First-principles data

[DFT (r2SCAN)] GdTa3H8 (space group Pm-3m): maximum on-site magnetic moment = 6.83 μB, saturation magnetisation μ_0M_s = 0.00 T, unsigned degree of spin polarisation at EF = 0.0 %, energy change from FM to the most stable non-FM ordering = -10 meV per magnetic atom
[DFT (r2SCAN)] YbB2 (space group P6/mmm) (remark: the magnetic order is undecided): maximum on-site magnetic moment = 0.39 μB, saturation magnetisation μ_0M_s = 0.00 T, unsigned degree of spin polarisation at EF = 0.0 %, energy change from FM to the most stable non-FM ordering = -1 meV per magnetic atom